Computed values

formula	space group	system	functional	root-mean-square displacement of Mg along one axis at 0 K by r2SCAN [Å]	root-mean-square displacement of Mg along one axis at 298 K by r2SCAN [Å]
Ca3Cu12MgSn16O48	Fmm2	element: Mg	harmonic phonons (r²SCAN, with PBEsol+U's Born charges)	0.0763	0.185